crystal, symmetry, functional, cell volume per atom [Å^3/atom]
AuTl₂AsBr₆, "P1, no. 1", r2SCAN+rVV10, 30.9